First-principles data

According to ωB97M-V//r2SCAN+rVV10, the etch reaction NiF2(s) + pyridine(g) → NiF2(py)(g) (py = pyridine) of bulk crystalline NiF2 (P42/mnm) (remark: only r2SCAN+rVV10 has a lab check's verdict) has an overall reaction energy per atom removed of 2.01 eV.

At the DFT (r2SCAN) level, an In atom (bonded to 5 O and 1 H; to 5 O without the defect; 1.91 Å from the defect) at interstitial H (charge -1; as H on metal; nearest metals Zn at 1.9 Å, In at 1.9 Å, Zn at 2.2 Å, Zn at 2.5 Å and Zn at 3.2 Å) in a-In–Ga–Zn–O with cation ratio In:Ga:Zn = 1:1:4 (remark: such values missed their lab check, which had only other elements; a learned potential made the glass; usually not the lowest form at this charge; includes a lasting rearrangement of the glass) shows a quadrupole coupling C_Q of ¹¹⁵In of 286 MHz and a field-gradient asymmetry η of 0.38.

At the HISS level, Zn_Si defect near the interface between amorphous SiO2 and the amorphous InGaZnO4 beneath it (0.8 Å into the amorphous SiO2 from interface 2, at a site bonded to 4 O, Fermi level at the VBM of amorphous InGaZnO4, against hcp Zn and Si) (remark: one site in one model; includes a wider rearrangement of the stack; not converged with the cell's size; a hybrid's energy for a metal is a doubtful reference; not checked against measurements) shows a formation energy (charge 0) of 7.32 eV, a formation energy (charge -1) of 9.81 eV and a formation energy (charge -2) of 12.00 eV.

At the RPBE//r2SCAN+rVV10 level, the reaction In (adatom) + Si (top layer) → In (top layer) + Si (adatom) (an adatom's exchange into the top layer) on clean Si(001)-2×1 (2.36 nm² cell) (remark: not checked against measurements; its electronic state is in doubt) shows a reaction energy of 1.13 eV.

According to r2SCAN+rVV10, the band of the Si-H stretch of SiH3 bonded to Si (the lower in wavenumber of 2 such; one mode per cell) at the reacting site after the step Si2H6(g) → Si2H5* + H* (at neighbouring atoms of two dimers in one row (bare Ge and bare Ge)) on clean Ge(001)-2×1 (2.6 nm² cell) (remark: not checked against measurements; the product may have lower forms) has an infrared intensity (per cell, field normal to the surface) of 12 km/mol.

At the transition-state theory on HSE06//r2SCAN+rVV10 with r2SCAN+rVV10's prefactor level, a single In atom adsorbed on bare Si(100) in the p(2×2) asymmetric-dimer reconstruction (remark: the same calculation in r2SCAN+rVV10 missed its lab check on barriers; may depend on the cell and k-mesh) shows a rate per path of hopping in the second easiest direction (25 °C) of 1.6e+07 s⁻¹, a rate per path of hopping in the second easiest direction (100 °C) of 1.8e+08 s⁻¹, a rate per path of hopping in the second easiest direction (250 °C) of 2.8e+09 s⁻¹ and a rate per path of hopping in the second easiest direction (400 °C) of 1.3e+10 s⁻¹.

According to RPBE on r2SCAN geometries, antimony diffusion via vacancies in titanium(III) nitride (Fm-3m) (replacing nitrogen, with a nitrogen-site vacancy as its partner) (remark: not checked against measurements) has a solute-vacancy binding energy (positive if they attract) of 0.26 eV.

At the transition-state theory on r2SCAN+rVV10 level, the reaction P-O + HBr → P-Br + H-O of one molecule with one P-O bond in glassy phosphosilicate network of composition Si32P4O74 with 0.125 P atoms per Si (for one 1.56 Å bond taken as typical, with O (linking 1 P and 1 Si at 127°) displaced from the attacked P (4-fold coordinated by O)) (remark: not checked against measurements; the glass is a bond-switching model; other bonds change too; the highest of 2 saddles; a higher saddle may lie on the way; no tunnelling or back reaction) shows a log10 of the prefactor in s⁻¹ (including the zero-point term, 900 °C) of 11.4.